Task: estimate the LDA result for 1T'-TaTe2 (C2/m).
Answer: density of states within about 0.2 eV of the Fermi level 0.393 states/eV per atom